PBEsol gives CeB4 (space group P4/mbm) a bulk modulus of 191 GPa.
r2SCAN predicts that a neutral vacancy on the Bi sublattice in orthorhombic BaPdBi intermetallic (space group Pnma, No. 62) has a change of the net moment by a vacancy of 0.00 μB.
DD-r2SCANH with spin-orbit coupling gives GaAlSb2 (space group P-4m2) an excess of the least direct gap over the band gap by DD-r2SCANH of 0.16 eV.
r2SCAN+rVV10 predicts that cubic lanthanum hafnium oxide La₃HfO (space group Pm-3m, No. 221) has a density of 7.87 g/cm³, an energy above competing phases of 129 meV/atom, a cohesive energy of 5.57 eV/atom and a states at Fermi level of 0.86 per eV per atom.
r2SCAN+rVV10 gives the (100) surface of PtAsS (space group Pbcn) a semilocal electron affinity of 4.45 eV and a semilocal ionisation energy of 5.81 eV.
r2SCAN predicts that cubic neodymium manganese vanadium oxide NdMn₃V₄O₁₂ (space group Im-3, No. 204) has a volume of 10.3 Å³ per atom.
r2SCAN predicts that Mg6Se5S (space group C2/m) has a bulk modulus of 68 GPa.
HSE06 gives cubic ordered LaGa₀.₁₂₅Al₀.₈₇₅O₃ (space group Pm-3m, No. 221) a net magnetic moment of 0.00 μB per atom.
HISS predicts that cubic Ag₇AsS₆ (space group P2₁3, No. 198) has a theoretical band gap by HISS of 1.92 eV and a theoretical excess of the least direct gap over the band gap by HISS of 0.00 eV.
r2SCAN gives monoclinic magnesium sesquicarbide (Mg₂C₃) (space group C2/m, No. 12) a volume of 10.8 Å³ per atom.
r2SCAN gives monoclinic Sr₂SiS₄ (space group P2₁/m, No. 11) a net magnetic moment of 0.00 μB per atom.
r2SCAN+rVV10 gives In2HfI6 (space group R-3) a density of 5.42 g/cm³, an energy above competing phases of 12 meV/atom and a cohesive energy of 3.11 eV/atom.
r2SCAN gives cubic copper antimonide Cu₆₃Sb (space group Fm-3m, No. 225) a formation energy of 0.01 eV per atom.
r2SCAN+rVV10, for its lowest face gives tetragonal thallium copper selenide TlCu₄Se₃ (space group P4/mmm, No. 123) a surface energy of 0.37 J/m² and a work function of 3.61 eV.
RPA, on RPBE's structures predicts that the (001) surface of WNi3 (space group Pmmn) (sites: 2) has an adsorption energy of CO in the RPA of -1.50 eV.
r2SCAN+U predicts that the (010) surface of VO (space group Pmmn) has a surface energy of 1.36 J/m².